Relaxed structures from a DFT study of an O vacancy holding one H in amorphous In-W oxide (In:W = 5:1)

They can include metastable forms and reference structures, such as a clean host or a free molecule. Learned potentials proposed many of the starting structures, and made any amorphous part.

A periodic cell (HIn50O104W10, charge +1), relaxed in r2SCAN:
165
Lattice="13.115 0 0 0 13.115 0 0 0 13.115" pbc="T T T"
O 1.909 5.589 0.067
In 6.893 11.198 0.134
In 1.603 11.894 0.183
O 10.671 5.65 0.446
O 5.748 9.324 0.363
O 11.047 10.51 0.351
O 4.697 4.394 0.513
W 9.577 9.258 0.461
In 12.357 1.585 0.634
O 6.23 2.169 0.582
In 4.559 0.976 0.707
O 12.874 7.461 0.837
O 6.056 6.64 0.97
W 6.284 4.834 1.183
O 5.807 12.476 1.232
In 2.764 3.909 1.286
O 10.675 13.031 1.256
O 8.399 10.279 1.429
O 0.651 10.379 1.365
O 3.101 12.661 1.5
O 0.325 13.11 1.483
In 9.753 4.03 1.571
O 8.423 2.372 1.761
In 1.708 6.887 1.804
O 10.263 8.29 1.752
O 3.303 8.604 1.783
O 1.042 2.737 2.012
O 0 5.411 2.115
O 11.311 2.519 2.227
O 8.007 5.17 2.184
In 11.958 11.599 2.19
O 3.747 2.191 2.292
In 11.451 6.693 2.438
In 5.411 8.47 2.4
In 1.962 0.951 2.583
O 2.958 5.472 2.659
In 9.772 1.04 2.801
In 4.821 11.784 2.886
O 5.769 4.259 2.999
In 1.714 9.817 3.113
O 6.242 10.245 3.143
In 12.743 3.747 3.231
O 10.723 4.817 3.417
O 10.371 10.603 3.353
O 1.106 7.91 3.503
In 8.29 10.886 3.504
O 8.176 12.953 3.465
O 5.575 7.064 3.884
O 3.246 10.864 3.878
O 11.728 13.047 3.944
O 0.023 10.826 3.96
In 4.939 2.378 4.052
In 7.267 5.67 4.066
O 4.537 0.294 4.171
O 8.862 7.211 4.336
O 1.373 0.17 4.405
In 4.078 5.543 4.373
O 11.608 7.526 4.429
O 9.505 1.946 4.666
In 11.525 9.667 4.737
O 3.511 3.582 4.989
O 0.178 4.577 5.067
In 0.405 6.787 5.126
In 10.156 3.833 5.22
W 12.897 12.632 5.234
In 8.036 0.623 5.405
In 3.171 12.332 5.417
O 8.329 4.691 5.54
O 8.021 11.169 5.546
O 6.371 2.199 5.625
O 2.408 6.177 5.678
O 5.779 5.429 5.852
W 9.698 7.275 5.921
O 6.524 9.112 5.899
In 1.949 4.103 6.238
O 4.768 11.169 6.185
O 11.998 11.243 6.226
O 12.615 0.907 6.284
O 10.415 8.857 6.348
O 1.349 11.792 6.434
W 6.475 10.818 6.532
O 10.703 5.923 6.575
In 5.905 7.329 6.618
O 0.772 8.383 6.592
O 6.727 12.843 6.784
In 6.955 3.905 6.915
O 3.341 0.641 6.985
O 8.283 7.283 7.03
O 9.495 0.225 7.13
O 10.569 3.251 7.15
In 5.332 1.133 7.372
In 0.24 10.162 7.485
In 2.335 7.198 7.582
O 4.215 8.069 7.568
O 1.097 3.07 7.779
In 12.208 2.257 7.915
O 3.396 5.04 7.89
O 5.215 3.158 8.023
In 1.711 0.038 8.118
O 0.63 5.992 8.098
O 7.586 2.023 8.18
O 6.555 10.502 8.282
O 8.014 4.842 8.546
H 6.295 7.037 8.481
W 8.832 0.824 8.643
In 10.147 4.732 8.605
O 13.072 0.714 8.974
O 0.934 11.312 9.081
In 8.02 7.424 9.166
O 12.492 9.095 9.227
O 5.281 13.06 9.225
W 4.167 4.125 9.275
In 12.434 7.055 9.256
O 8.985 9.268 9.323
O 10.178 1.647 9.5
O 11.948 3.777 9.457
In 0.848 4.386 9.495
O 10.377 6.732 9.521
In 4.582 8.626 9.522
O 2.375 8.108 9.579
O 3.825 10.648 9.619
O 8.202 12.618 9.666
O 2.746 0.054 9.982
O 3.71 2.506 10.025
O 5.503 4.929 10.116
In 7.621 10.634 10.112
In 10.751 9.657 10.202
O 2.762 4.93 10.335
O 6.493 8.788 10.372
In 1.772 10.007 10.477
O 10.844 11.653 10.544
W 4.447 12.194 10.49
In 7.551 4.309 10.579
In 12.712 12.596 10.573
O 1.211 2.659 10.685
O 9.691 4.463 10.779
O 0.172 6.07 10.952
O 7.775 6.405 11.013
O 7.535 2.333 11.232
In 11.016 2.831 11.189
W 2.457 1.574 11.258
O 5.938 11.472 11.316
In 2.301 6.707 11.365
O 4.305 7.67 11.564
In 9.818 6.41 11.743
O 4.211 0.416 11.821
O 0.281 10.917 11.763
O 11.562 0.802 11.882
O 1.202 0.405 11.973
O 10.817 8.455 11.982
O 3.128 11.027 12.025
O 8.646 10.669 12.071
In 6.423 7.658 12.171
O 1.705 8.59 12.188
In 10.109 12.372 12.41
O 12.449 3.384 12.633
O 2.949 2.337 12.826
O 9.654 2.685 12.84
O 8.183 0.182 12.872
O 7.381 4.344 12.936
O 8.46 7.997 12.889
In 3.664 9.22 12.926
In 12.836 9.215 12.928
W 7.905 1.964 12.998
In 12.846 5.38 13.02

A periodic cell (HIn50O104W10, charge +1), relaxed in HSE06:
165
Lattice="13.115 0 0 0 13.115 0 0 0 13.115" pbc="T T T"
O 1.908 5.593 0.074
In 6.88 11.179 0.134
In 1.592 11.911 0.175
O 10.672 5.654 0.436
O 5.742 9.315 0.354
W 9.577 9.266 0.449
O 11.034 10.516 0.355
O 6.234 2.083 0.544
In 12.319 1.603 0.644
O 4.714 4.365 0.554
In 4.543 0.955 0.708
O 6.066 6.627 0.918
O 12.878 7.479 0.851
W 6.29 4.845 1.199
O 5.778 12.44 1.221
In 2.772 3.906 1.303
O 10.664 13.043 1.274
O 8.391 10.259 1.424
O 0.648 10.409 1.363
O 0.308 0.022 1.459
O 3.074 12.679 1.489
In 9.744 4.045 1.573
O 10.244 8.28 1.721
O 8.417 2.388 1.752
In 1.709 6.884 1.802
O 3.309 8.612 1.771
O 1.051 2.758 2.05
O 13.097 5.423 2.103
O 11.304 2.535 2.242
O 8.006 5.197 2.188
In 11.953 11.623 2.195
O 3.739 2.178 2.287
In 11.451 6.707 2.435
In 5.401 8.487 2.391
In 1.941 0.955 2.575
O 2.947 5.473 2.663
In 9.745 1.063 2.797
In 4.825 11.789 2.9
O 5.795 4.242 2.996
In 1.707 9.832 3.101
O 6.235 10.247 3.136
In 12.74 3.773 3.229
O 10.368 10.609 3.335
O 10.718 4.824 3.419
O 1.156 7.92 3.497
In 8.291 10.891 3.489
O 8.193 12.947 3.499
O 5.572 7.023 3.786
O 0.016 10.825 3.946
O 3.234 10.882 3.851
In 4.915 2.388 4.047
O 11.746 13.042 3.962
In 7.261 5.691 4.067
O 4.53 0.299 4.164
O 1.377 0.159 4.395
In 4.075 5.577 4.371
O 8.856 7.22 4.378
O 11.636 7.555 4.404
O 9.483 1.96 4.659
In 11.51 9.686 4.721
O 3.521 3.618 4.981
O 0.221 4.627 5.03
In 0.434 6.822 5.11
In 10.124 3.843 5.215
W 12.915 12.623 5.233
In 8.013 0.663 5.402
In 3.179 12.322 5.412
O 8.293 4.668 5.524
O 7.997 11.044 5.527
O 6.345 2.201 5.621
O 2.424 6.201 5.7
O 5.781 5.462 5.849
W 9.706 7.295 5.941
O 6.431 9.043 5.947
In 1.956 4.131 6.219
O 4.763 11.141 6.162
O 12.02 11.229 6.216
O 12.639 0.883 6.287
O 10.445 8.863 6.342
O 1.359 11.78 6.425
W 6.462 10.768 6.508
O 10.693 5.934 6.55
O 0.798 8.388 6.596
O 6.701 12.811 6.696
In 5.926 7.277 6.756
In 6.924 3.893 6.898
O 3.352 0.601 6.997
O 9.481 0.214 7.121
O 10.639 3.281 7.121
O 8.325 7.302 7.08
In 5.34 1.1 7.363
In 0.233 10.15 7.483
In 2.32 7.209 7.607
O 4.224 7.994 7.668
O 1.085 3.125 7.756
In 12.245 2.26 7.904
O 3.401 5.002 7.889
O 5.208 3.127 8.03
O 0.63 6.025 8.149
In 1.726 13.098 8.124
O 7.567 1.958 8.153
O 6.595 10.517 8.255
O 8.033 4.749 8.521
W 8.836 0.808 8.632
In 10.154 4.703 8.607
H 6.365 6.958 8.55
O 13.099 0.706 8.963
O 0.937 11.284 9.074
In 8.075 7.468 9.204
O 12.448 9.091 9.201
O 5.285 13.04 9.231
W 4.166 4.109 9.269
In 12.424 7.064 9.3
O 9.004 9.298 9.371
O 10.156 1.662 9.483
O 11.954 3.757 9.464
In 0.847 4.393 9.494
O 10.374 6.709 9.524
O 2.346 8.13 9.605
In 4.554 8.63 9.578
O 3.831 10.654 9.639
O 8.221 12.604 9.649
O 2.762 0.058 9.975
O 3.712 2.511 10.041
O 5.506 4.909 10.088
In 7.609 10.645 10.113
In 10.77 9.698 10.227
O 2.767 4.944 10.319
O 6.491 8.788 10.363
In 1.767 10.016 10.496
W 4.446 12.199 10.493
In 7.561 4.311 10.552
O 10.857 11.678 10.573
In 12.712 12.623 10.58
O 1.231 2.661 10.676
O 9.694 4.468 10.774
O 0.165 6.069 10.974
O 7.782 6.398 11.008
O 7.552 2.358 11.228
In 11.009 2.84 11.196
W 2.458 1.577 11.256
O 5.929 11.477 11.32
In 2.288 6.707 11.371
O 4.298 7.68 11.569
In 9.821 6.404 11.746
O 4.2 0.414 11.819
O 0.272 10.918 11.758
O 1.209 0.394 11.939
O 11.556 0.817 11.891
O 10.828 8.472 11.978
O 3.117 11.021 12.033
O 8.635 10.693 12.081
In 6.427 7.665 12.162
O 1.702 8.59 12.199
In 10.107 12.39 12.424
O 12.444 3.388 12.639
O 2.927 2.329 12.822
O 9.658 2.712 12.848
O 8.47 8.025 12.842
O 8.212 0.218 12.856
In 3.656 9.221 12.928
In 12.844 9.226 12.947
W 7.906 1.985 12.986
O 7.366 4.299 12.973
In 12.848 5.376 13.03

A periodic cell (HIn50O104W10, charge -1), relaxed in r2SCAN:
165
Lattice="13.115 0 0 0 13.115 0 0 0 13.115" pbc="T T T"
O 1.958 5.622 0.075
In 6.89 11.288 0.143
O 5.767 9.405 0.312
O 6.168 2.175 0.36
O 10.723 5.686 0.382
O 11.065 10.482 0.434
In 1.628 11.979 0.353
O 4.769 4.56 0.507
W 9.56 9.279 0.48
In 12.656 1.587 0.573
In 4.522 1.029 0.719
O 6.149 6.764 0.944
O 12.903 7.519 0.928
W 6.36 4.954 1.199
O 5.742 12.512 1.248
In 2.847 3.985 1.256
O 0.829 10.291 1.402
O 8.335 10.264 1.432
O 10.356 12.858 1.35
In 9.74 4.034 1.483
O 0.141 12.967 1.484
O 8.324 2.406 1.709
O 3.04 12.899 1.655
In 1.705 6.936 1.775
O 10.17 8.256 1.755
O 3.391 8.545 1.793
O 1.163 2.629 1.929
O 11.281 2.418 2.027
O 8.127 5.314 2.134
O 0.065 5.404 2.128
O 3.982 2.41 2.233
In 11.834 11.645 2.248
In 5.55 8.543 2.324
In 11.414 6.656 2.371
O 2.928 5.496 2.7
In 9.69 1.101 2.76
O 5.944 4.31 2.928
In 4.734 11.887 2.924
In 12.706 3.611 2.994
In 2.359 1.286 3.102
O 10.757 4.801 3.249
In 1.648 9.805 3.235
O 6.175 10.377 3.183
O 10.238 10.66 3.364
In 8.19 11.002 3.487
O 8.073 13.055 3.524
O 6.08 7.339 3.841
O 1.483 7.789 3.751
O 3.192 10.89 3.908
O 13.03 10.796 3.982
In 4.927 2.704 4.102
In 7.442 5.712 4.092
O 11.646 13.051 4.057
O 4.296 0.439 4.151
O 11.68 7.773 4.169
In 3.279 6.524 4.419
O 1.303 0.106 4.455
O 8.95 7.334 4.505
O 9.532 2.022 4.643
O 2.872 2.851 4.673
In 11.318 9.795 4.803
O 12.711 3.479 5.022
In 10.52 3.792 5.222
In 0.095 7.003 5.319
W 12.865 12.629 5.285
In 8.019 0.805 5.415
O 8.723 4.819 5.542
In 3.188 12.268 5.516
O 6.37 2.366 5.596
O 8.076 11.029 5.578
O 1.697 5.765 5.738
O 6.095 5.445 5.786
In 1.49 3.67 5.938
W 9.939 7.115 5.961
In 5.381 7.397 5.955
O 4.85 11.022 6.043
O 11.345 5.935 6.078
O 11.965 11.226 6.305
O 12.615 0.835 6.427
O 6.654 8.969 6.382
O 10.624 8.708 6.452
O 1.346 11.756 6.502
W 6.54 10.776 6.56
O 6.637 12.883 6.569
O 0.816 8.413 6.7
In 7.149 4.036 6.867
O 3.37 0.55 7.079
O 9.468 0.241 7.174
O 10.556 3.356 7.269
In 5.359 1.18 7.386
O 8.945 6.839 7.391
O 4.097 8.076 7.519
In 2.287 7.054 7.62
In 0.222 10.185 7.563
O 1.03 3.024 7.813
O 3.535 5.23 7.891
In 12.12 2.238 8.017
O 5.202 3.204 7.978
O 7.516 1.954 8.134
In 1.666 0.061 8.166
O 0.558 6.013 8.225
H 6.252 7.032 8.28
O 6.573 10.826 8.335
O 8.035 4.668 8.628
W 8.824 0.863 8.686
In 10.142 4.781 8.766
In 7.756 7.532 9.026
O 13.046 0.723 9.074
W 4.192 4.181 9.21
O 0.929 11.341 9.153
O 5.239 13.112 9.249
O 12.476 9.181 9.312
O 8.915 9.265 9.332
In 12.541 7.156 9.449
O 10.178 1.7 9.526
In 0.837 4.374 9.506
In 4.509 8.629 9.452
O 11.948 3.774 9.568
O 2.318 8.118 9.599
O 10.545 6.721 9.653
O 3.794 10.675 9.675
O 8.242 12.663 9.728
O 3.653 2.538 9.947
O 2.694 0.072 10.049
In 7.604 10.679 10.148
O 5.486 4.93 10.156
In 10.678 9.66 10.223
O 2.746 4.935 10.29
O 6.395 8.888 10.323
W 4.427 12.235 10.522
In 7.53 4.365 10.643
In 1.779 10.05 10.552
O 10.856 11.651 10.612
O 1.181 2.68 10.72
In 12.731 12.602 10.672
O 9.672 4.501 10.876
O 7.755 6.494 10.918
O 7.599 2.341 11.149
O 0.243 6.087 11.054
W 2.485 1.649 11.258
In 11.023 2.853 11.268
O 5.934 11.537 11.331
In 2.354 6.711 11.367
O 4.301 7.71 11.558
In 9.804 6.487 11.713
O 4.212 0.461 11.834
O 0.329 10.986 11.862
O 11.57 0.811 11.953
O 10.851 8.506 12.014
O 1.242 0.526 12.128
In 6.423 7.725 12.114
O 8.647 10.696 12.083
O 3.14 11.093 12.122
O 1.704 8.596 12.207
In 10.092 12.405 12.449
O 12.507 3.412 12.661
O 8.115 0.186 12.816
O 3.047 2.479 12.764
O 9.635 2.685 12.832
O 8.478 8.033 12.815
W 7.867 1.976 12.935
O 7.419 4.368 12.935
In 12.879 5.405 13.029
In 3.653 9.25 12.961
In 12.863 9.273 12.987

A periodic cell (HIn50O104W10, charge -1), relaxed in HSE06:
165
Lattice="13.115 0 0 0 13.115 0 0 0 13.115" pbc="T T T"
O 1.972 5.621 0.079
In 6.874 11.273 0.165
O 5.756 9.405 0.301
O 6.158 2.161 0.364
O 10.737 5.692 0.353
In 1.649 11.996 0.35
W 9.572 9.279 0.482
O 11.095 10.461 0.499
In 12.664 1.574 0.579
O 4.773 4.573 0.562
In 4.513 1.038 0.734
O 6.181 6.763 0.92
O 12.927 7.54 0.938
W 6.37 4.969 1.21
O 5.715 12.505 1.243
In 2.846 3.983 1.268
O 1.148 10.193 1.305
O 8.341 10.25 1.431
O 0.043 12.87 1.394
O 10.233 12.866 1.362
In 9.743 4.054 1.465
O 8.304 2.458 1.695
O 10.141 8.229 1.74
O 3.018 12.941 1.665
In 1.72 6.937 1.769
O 3.467 8.421 1.76
O 1.161 2.595 1.949
O 11.274 2.398 2.019
O 8.13 5.324 2.133
O 0.055 5.389 2.085
O 3.991 2.424 2.256
In 11.434 6.657 2.343
In 5.567 8.533 2.304
In 11.694 11.708 2.282
In 9.617 1.156 2.747
O 2.861 5.463 2.734
O 5.962 4.342 2.945
In 4.701 11.897 2.916
In 12.693 3.609 2.959
O 6.146 10.394 3.143
In 2.389 1.312 3.154
O 10.762 4.802 3.217
In 1.626 9.83 3.252
O 10.174 10.666 3.4
In 8.142 11.026 3.479
O 8.053 13.075 3.542
O 1.506 7.811 3.736
O 6.145 7.376 3.828
O 12.979 10.791 3.885
O 3.183 10.892 3.914
In 4.936 2.758 4.113
In 7.473 5.744 4.087
O 11.739 7.794 4.101
O 11.632 13.048 4.084
O 4.27 0.431 4.157
O 1.276 0.106 4.443
In 3.257 6.532 4.412
O 8.964 7.351 4.543
O 9.499 2.05 4.642
O 2.892 2.862 4.712
In 11.302 9.769 4.765
O 12.719 3.474 4.977
In 10.538 3.789 5.216
In 0.107 7.042 5.3
W 12.861 12.621 5.286
In 7.99 0.826 5.418
O 8.774 4.871 5.547
In 3.187 12.262 5.526
O 6.384 2.408 5.589
O 8.01 11.022 5.56
O 1.677 5.781 5.73
O 6.142 5.477 5.78
In 1.47 3.695 5.925
In 5.366 7.402 5.909
O 11.378 5.951 6.025
W 9.944 7.079 5.983
O 4.808 11.017 6.111
O 11.991 11.177 6.258
O 12.598 0.799 6.434
O 10.653 8.668 6.419
O 6.591 8.986 6.408
O 1.335 11.748 6.483
O 6.577 12.897 6.517
W 6.512 10.784 6.569
O 0.848 8.413 6.69
In 7.162 4.059 6.843
O 3.358 0.519 7.103
O 9.429 0.238 7.169
O 10.632 3.389 7.262
In 5.341 1.155 7.423
O 9.013 6.819 7.45
In 2.288 7.038 7.627
O 4.13 7.978 7.561
In 0.219 10.161 7.552
O 0.999 3.06 7.793
O 3.486 5.16 7.872
In 12.142 2.225 8.037
O 5.178 3.173 7.973
O 7.48 1.89 8.166
In 1.679 13.106 8.192
O 0.564 6.03 8.255
H 6.317 7.015 8.273
O 6.651 10.868 8.326
O 8.066 4.58 8.605
W 8.818 0.848 8.691
In 10.158 4.758 8.785
In 7.77 7.577 9.033
O 13.06 0.687 9.073
O 0.946 11.291 9.134
W 4.184 4.161 9.191
O 12.433 9.166 9.271
O 5.212 13.086 9.28
O 8.931 9.276 9.387
O 10.16 1.715 9.506
In 0.838 4.374 9.501
In 12.556 7.16 9.484
In 4.498 8.613 9.467
O 11.959 3.748 9.597
O 2.321 8.118 9.591
O 10.585 6.685 9.69
O 3.809 10.667 9.692
O 8.286 12.65 9.748
O 3.67 2.536 9.973
O 2.688 0.065 10.075
O 5.485 4.934 10.09
In 7.607 10.687 10.171
O 2.752 4.932 10.277
O 6.388 8.903 10.312
In 10.7 9.683 10.25
In 7.526 4.391 10.615
In 1.795 10.044 10.554
W 4.419 12.216 10.558
O 1.21 2.671 10.706
O 10.877 11.656 10.663
In 12.734 12.619 10.709
O 9.659 4.503 10.875
O 7.755 6.505 10.911
O 0.264 6.075 11.062
O 7.565 2.387 11.151
W 2.496 1.649 11.265
In 11.014 2.861 11.287
O 5.935 11.543 11.347
In 2.369 6.699 11.362
O 4.3 7.72 11.553
In 9.805 6.495 11.707
O 4.194 0.452 11.854
O 0.348 10.985 11.851
O 11.551 0.823 11.965
O 10.856 8.54 12.03
O 1.24 0.542 12.14
In 6.421 7.749 12.104
O 8.643 10.733 12.111
O 3.16 11.086 12.117
O 1.703 8.579 12.164
In 10.06 12.439 12.453
O 12.507 3.4 12.675
O 8.099 0.242 12.789
O 3.042 2.481 12.768
O 9.614 2.711 12.829
O 8.489 8.066 12.781
W 7.844 2.016 12.919
O 7.392 4.365 12.942
In 12.897 5.392 13.019
In 3.613 9.239 12.985
In 12.914 9.306 13.032

A periodic cell (In50O105W10), relaxed in r2SCAN:
165
Lattice="13.115 0 0 0 13.115 0 0 0 13.115" pbc="T T T"
O 1.933 5.583 0.089
In 6.921 11.222 0.093
In 1.618 11.94 0.126
O 5.795 9.313 0.296
O 11.059 10.502 0.383
O 6.288 2.091 0.484
O 4.779 4.368 0.538
O 10.698 5.655 0.49
W 9.583 9.259 0.465
In 4.555 0.98 0.622
In 12.374 1.577 0.648
O 12.914 7.48 0.874
O 6.128 6.638 0.975
In 2.802 3.872 1.213
W 6.356 4.834 1.187
O 5.782 12.466 1.175
O 0.691 10.4 1.343
O 10.722 13.036 1.266
O 8.397 10.277 1.42
O 3.109 12.665 1.486
O 0.352 13.113 1.485
In 9.806 4.002 1.59
O 3.342 8.629 1.74
O 8.464 2.343 1.798
In 1.751 6.879 1.814
O 10.233 8.27 1.761
O 1.088 2.745 2.015
O 0.022 5.421 2.143
O 8.044 5.14 2.237
In 11.975 11.582 2.192
O 3.797 2.167 2.255
O 11.358 2.502 2.292
In 5.434 8.498 2.323
In 11.478 6.708 2.453
In 1.98 0.948 2.586
O 3.016 5.44 2.594
In 4.773 11.796 2.823
In 9.834 1.017 2.859
O 5.785 4.271 3.017
In 1.713 9.834 3.106
O 6.223 10.277 3.078
In 12.788 3.746 3.25
O 10.731 4.829 3.438
O 10.317 10.608 3.372
O 8.152 13.019 3.418
O 1.257 7.899 3.532
In 8.247 10.947 3.516
O 5.509 7.155 3.897
O 13.103 10.794 3.941
O 3.23 10.901 3.89
O 11.698 13 3.933
In 4.96 2.342 4.055
In 7.213 5.609 4.075
O 4.568 0.271 4.169
In 4.031 5.458 4.346
O 1.329 0.208 4.418
O 8.681 7.226 4.399
O 11.691 7.56 4.399
O 9.462 1.981 4.69
In 11.442 9.625 4.751
O 3.477 3.498 4.933
O 0.184 4.57 5.085
In 0.443 6.793 5.123
In 10.11 3.867 5.211
W 12.876 12.581 5.231
In 7.938 0.675 5.392
In 3.185 12.37 5.443
O 7.943 11.434 5.531
O 8.338 4.838 5.639
O 2.431 6.109 5.641
O 6.377 2.329 5.665
O 5.732 5.518 5.802
O 6.615 9.342 5.761
W 9.305 7.316 6.073
In 5.659 7.598 6.09
In 1.941 3.966 6.232
O 12.01 11.132 6.221
O 12.438 0.795 6.291
O 10.063 8.902 6.256
O 4.646 11.125 6.334
O 1.337 11.837 6.425
O 0.84 8.337 6.604
W 6.408 10.997 6.558
O 10.465 6.129 6.742
O 6.5 12.97 6.73
O 3.33 0.728 6.968
In 6.905 4.068 6.968
O 10.551 3.348 7.141
O 9.271 0.363 7.212
O 7.829 7.354 7.158
O 4.183 8.076 7.402
In 0.32 10.123 7.477
In 5.245 1.341 7.553
O 0.979 2.788 7.633
In 2.333 7.012 7.585
In 12.075 2.191 7.931
O 5.144 3.449 7.978
O 2.861 4.797 8.009
In 1.666 0.165 8.084
O 0.471 5.947 8.071
O 6.641 10.576 8.256
O 7.387 2.07 8.378
O 8.021 4.945 8.629
In 10.195 4.749 8.667
W 8.71 0.909 8.779
O 12.971 0.633 8.942
O 0.988 11.285 9.049
O 5.034 6.103 9.1
O 12.508 9.06 9.226
O 5.287 12.99 9.191
In 1.027 4.262 9.276
In 12.444 7.019 9.349
In 8.11 7.315 9.259
O 12.01 3.778 9.45
W 4.354 4.48 9.392
In 4.56 8.371 9.443
O 9.033 9.217 9.352
O 10.149 1.736 9.483
O 2.387 7.99 9.539
O 10.356 6.731 9.622
O 3.878 10.504 9.636
O 8.222 12.611 9.746
O 3.628 2.437 9.845
O 2.761 13.095 9.917
In 7.635 10.564 10.1
O 6.532 8.588 10.161
In 10.796 9.665 10.226
In 1.807 9.97 10.431
W 4.431 12.118 10.448
O 2.873 4.901 10.487
O 10.902 11.654 10.569
In 12.794 12.602 10.615
O 1.174 2.653 10.653
O 5.557 4.055 10.664
In 7.617 4.186 10.65
O 9.738 4.445 10.827
O 0.194 6.087 11.015
W 2.562 1.645 11.098
O 7.743 6.307 11.081
O 7.823 2.177 11.246
In 11.102 2.841 11.21
O 5.962 11.374 11.265
In 2.29 6.688 11.384
O 4.323 7.661 11.586
O 0.306 10.877 11.743
O 4.258 0.347 11.761
In 9.816 6.396 11.814
O 1.266 0.4 11.892
O 11.588 0.81 11.885
O 10.855 8.458 12.013
O 3.142 11.027 12
In 6.425 7.642 12.126
O 1.73 8.588 12.149
O 8.677 10.633 12.051
In 10.165 12.357 12.416
O 3.045 2.362 12.719
O 12.482 3.391 12.699
O 8.479 7.996 12.844
O 9.765 2.665 12.917
In 3.687 9.237 12.882
In 12.872 9.21 12.926
O 8.255 0.101 12.974
O 7.483 4.281 12.998
In 12.875 5.385 13.037
W 8.003 1.893 13.054

A periodic cell (HIn50O104W10, charge +1), relaxed in r2SCAN:
165
Lattice="13.115 0 0 0 13.115 0 0 0 13.115" pbc="T T T"
O 1.937 5.584 0.1
In 6.854 11.211 0.121
In 1.574 11.903 0.17
O 5.705 9.35 0.344
O 10.679 5.683 0.39
O 11.007 10.548 0.392
O 4.721 4.435 0.489
W 9.562 9.28 0.459
In 12.344 1.598 0.615
O 6.219 2.174 0.57
In 4.558 0.97 0.681
O 12.889 7.479 0.85
O 6.052 6.685 0.938
W 6.282 4.882 1.213
O 10.661 13.077 1.242
In 2.787 3.916 1.279
O 5.801 12.488 1.251
O 8.332 10.255 1.415
O 0.632 10.391 1.374
O 0.31 0.006 1.47
In 9.732 4.096 1.546
O 3.086 12.66 1.469
O 8.419 2.421 1.758
In 1.721 6.866 1.847
O 10.203 8.29 1.752
O 3.268 8.604 1.78
O 1.048 2.728 1.962
O 0.002 5.409 2.093
O 3.739 2.191 2.247
O 11.295 2.544 2.206
O 8.021 5.295 2.198
In 11.936 11.639 2.186
In 11.475 6.73 2.4
In 5.381 8.475 2.373
In 1.959 0.948 2.571
O 2.99 5.456 2.675
In 9.767 1.082 2.8
In 4.744 11.768 2.859
O 5.811 4.227 2.955
In 1.635 9.787 3.143
In 12.749 3.73 3.186
O 6.18 10.252 3.152
O 10.313 10.667 3.322
O 10.713 4.86 3.365
In 8.229 10.907 3.459
O 8.182 12.973 3.47
O 1.108 7.861 3.554
O 5.582 7.015 3.767
O 3.174 10.856 3.866
O 11.699 13.09 3.934
In 4.924 2.362 3.979
O 13.092 10.87 3.959
O 4.433 0.29 4.118
In 7.314 5.781 4.104
O 11.586 7.691 4.327
O 1.34 0.222 4.406
In 4.088 5.595 4.408
O 9.544 1.947 4.701
O 8.802 7.279 4.736
In 11.434 9.785 4.749
O 3.589 3.598 4.986
O 0.277 4.499 4.983
In 10.185 3.863 5.192
In 0.316 6.74 5.171
W 12.866 12.695 5.232
In 8.065 0.604 5.409
In 3.136 12.309 5.409
O 6.343 2.086 5.521
O 8.309 4.619 5.501
O 8.014 11.022 5.514
O 2.379 6.166 5.677
O 5.798 5.466 5.851
O 6.411 8.994 5.927
W 10.078 7.204 5.996
O 11.292 5.874 6.059
In 1.978 4.049 6.196
O 4.751 11.148 6.168
O 11.962 11.316 6.238
O 12.566 0.973 6.275
O 1.306 11.828 6.419
O 10.661 8.832 6.492
W 6.456 10.717 6.482
O 0.771 8.385 6.622
In 6.862 3.755 6.719
O 6.74 12.773 6.715
In 6.073 7.22 6.936
O 3.315 0.63 6.963
O 9.543 0.158 7.12
O 10.584 3.454 7.182
In 5.322 1.025 7.322
O 9.254 6.7 7.524
In 0.216 10.192 7.46
In 2.346 7.184 7.552
O 4.281 7.865 7.735
O 1.087 3.053 7.754
O 3.393 4.918 7.815
In 12.166 2.323 7.916
O 7.613 1.957 8.032
O 5.226 3.059 7.974
In 1.666 0.102 8.1
O 0.667 5.985 8.104
O 6.616 10.459 8.238
H 7.714 5.482 8.294
O 7.934 4.555 8.482
W 8.862 0.819 8.598
In 10.232 4.898 8.683
O 13.035 0.768 8.97
In 7.78 7.719 9.046
O 0.906 11.376 9.059
W 4.191 4.08 9.213
O 5.267 13.017 9.191
O 12.584 9.184 9.309
O 10.188 1.692 9.44
In 12.691 7.152 9.378
O 8.981 9.349 9.36
O 11.972 3.807 9.495
In 0.89 4.376 9.473
O 2.28 8.109 9.574
In 4.475 8.649 9.606
O 3.767 10.656 9.586
O 10.704 6.748 9.741
O 8.191 12.682 9.678
O 2.732 0.074 9.959
O 3.73 2.494 10.011
O 5.548 4.946 9.979
In 7.604 10.725 10.117
In 10.772 9.648 10.203
O 2.836 4.945 10.281
O 6.415 8.88 10.398
In 1.675 10.016 10.454
O 10.819 11.657 10.539
W 4.4 12.192 10.464
In 12.678 12.622 10.548
O 1.234 2.689 10.686
In 7.505 4.359 10.682
O 9.626 4.489 10.721
O 7.775 6.49 10.857
O 0.305 6.022 10.998
O 7.511 2.36 11.234
In 10.993 2.86 11.175
W 2.459 1.583 11.256
O 5.897 11.494 11.306
In 2.348 6.673 11.407
O 4.287 7.67 11.581
In 9.825 6.474 11.699
O 4.195 0.416 11.802
O 0.239 10.951 11.774
O 11.534 0.825 11.859
O 1.193 0.428 11.963
O 10.833 8.532 12.023
O 3.091 11.034 11.994
O 8.612 10.712 12.077
In 6.435 7.689 12.161
O 1.679 8.596 12.169
In 10.092 12.394 12.404
O 12.436 3.391 12.617
O 2.975 2.356 12.806
O 9.639 2.734 12.821
O 8.475 8.009 12.825
O 8.174 0.215 12.874
In 3.612 9.241 12.931
In 12.825 9.234 12.946
W 7.896 1.992 13.001
O 7.401 4.381 12.963
In 12.862 5.374 13.018
